Computed values

## TiMo3Se4Te4 [P3m1, trigonal], substitutional bismuth on the selenium site (site 2 of 4), 1 in 12
DFT-r2SCAN results
remark: doubtful: it includes the strain energy of another functional's geometry
substitution energy: 1.8 eV

## VFe2Zn3 [P4/mmm]
DFT (LDA) results
density of states within about 0.4 eV of the Fermi level: 0.690 states/eV per atom
spin polarisation near the Fermi level: -13.24 %
largest spin moment on one atom: 2.295 μB

## Sc3Mn2IrSnGe2 [Amm2, orthorhombic]
vdW-DF-cx results
net magnetic moment: 0.7 μB/atom

## CaLaPd5P2 [P4/mmm], Ba substituting for Ca, 1 in 4
DFT-PBEsol results
substitution energy: 1.3 eV

## FeNb2S6 [C2/m, monoclinic]
rVV10 results
volume: 20 Å³/atom

## Fe2Co2Ni(110) [I4mm, tetragonal], 6.9 Å film
r²SCAN+rVV10 results
net magnetic moment: 2.1 μB/atom

## BaGaSbF [P4/nmm, tetragonal]
DFT-HSE06 results
density of states within about 0.2 eV of the Fermi level: 0.161 states/eV per atom

## CoPtCu(110) [I4mm, tetragonal], 11.3 Å film
EAM (force field) results
surface energy: 2.3 J/m2

## Na4NpO5 [I4/m, tetragonal]
DFT-r2SCAN results
largest spin moment on one atom: 1.257 μB

## Mg4NbRh5 [P4/mmm, tetragonal], substitutional vanadium on the niobium site, 1 in 4
DFT-r2SCAN results
lattice constant a: 3.118 Å
lattice constant c: 15.41 Å
mean distance from the doped site to its 8 nearest neighbours: 2.672 Å
change in volume per atom: -1.122 %

## CaLaN4 [C2, monoclinic], neutral nitrogen monovacancy (site 1 of 2), 24-atom cell, from the pure elements
DFT-PBEsol results
formation energy: 0.4 eV

## La2Ni4AlP3 [P-4m2], Hg substituting for Al, 1 in 4
DFT-r2SCAN results
density of states within about 0.4 eV of the Fermi level: 0.552 states/eV per atom

## TaNbO5 [C2]
v2-sregTM results
calculated widest gap near the Fermi level: 2.981 eV
calculated gap between filled and empty levels: 2.981 eV

## Ca4IrPt [C2/c], (001) surface, 7.8 Å film
DFT-r2SCAN results
density of states within about 0.2 eV of the Fermi level: 0.578 states/eV per atom

## Li4CuNBr2(100) [Immm, orthorhombic], 7.3 Å film
r²SCAN+D4 results
ionization energy: 3.5 eV

## ordered Hf0.5Ti0.5Te2 [P-3m1, trigonal], substitutional arsenic on the tellurium site (site 2 of 4), 1 in 24
r²SCAN+D3(BJ) results
density of states within about 0.4 eV of the Fermi level: 0.313 states/eV per atom

## Zr2Mo3Si4 [P21/c, monoclinic], neutral molybdenum-on-zirconium antisite defect, 36-atom cell
DFT-r2SCAN results
density of states within about 0.4 eV of the Fermi level: 0.575 states/eV per atom

## Ca6Mg2O [Fm-3m], (111) surface, 17.5 Å film
mBEEF results
remark: doubtful: it includes the strain energy of another functional's geometry
surface energy: 0.6 J/m2

## Hg4SSe3 [Pmn21], As substituting for Se (site 1 of 2), 1 in 12
BLYP results
remark: doubtful
net spin moment of the cell: 0.499 μB
largest spin moment on one atom: 0.059 μB

## Mg4Ag3Ge [R-3m, rhombohedral]
DFT (LDA) results
density of states within about 0.4 eV of the Fermi level: 0.279 states/eV per atom

## Na3NbSe4 [I-43m], neutral Na vacancy, 32-atom cell, from the pure elements
r²SCAN+D3(BJ) results
remark: doubtful: it includes the strain energy of another functional's geometry
formation energy: 3.1 eV

## ordered ZrSe0.5S0.5 [Imma, orthorhombic]
DFT-HSE06 results
calculated band gap: 0.0 eV

## Ga4NPAs2 [I-42m], (100) surface, 5.3 Å film
DFT-PBEsol results
electron affinity: 4.6 eV

## bismuth selenoiodide (BiSeI) [Pnma, orthorhombic], (010) slab, 4.2 Å film
DFT-r2SCAN results
surface energy: 0.2 J/m2

## MoNi2Si2(100) [P4/mbm, tetragonal], 6.7 Å film
DFT-HSE06 results
density of states within about 0.2 eV of the Fermi level: 0.391 states/eV per atom

## Al8Si [I4/mmm, tetragonal]
HSE12 results
calculated band gap: 0.0 eV

## FePd2Se2 [Ibam, orthorhombic]
DFT-r2SCAN results
net magnetic moment: 0.3 μB/atom

## TaPt3Se8 [P-3m1], neutral Se vacancy (site 2 of 4), 36-atom cell, from the pure elements
DFT (LDA) results
remark: doubtful: it includes the strain energy of another functional's geometry
formation energy: 2.3 eV

## Ta3TiRu4Ni4Pt4 [Immm, orthorhombic]
DFT-r2SCAN results
volume: 14 Å³/atom

## Ti4Ru5Al [P4/mmm], Hf substituting for Ti (14-fold site), 25% Hf
DFT-r2SCAN results
lattice constant a: 3.093 Å
lattice constant c: 15.37 Å
mean distance from the doped site to its 14 nearest neighbours: 2.901 Å
change in volume per atom: 3.536 %

## Ta5Mn [Cmmm, orthorhombic]
DFT-PBEsol results
calculated band gap: 0.0 eV

## In3Al3P2As4 [C222, orthorhombic]
DFT-r2SCAN results
formation energy: -0.5 eV/atom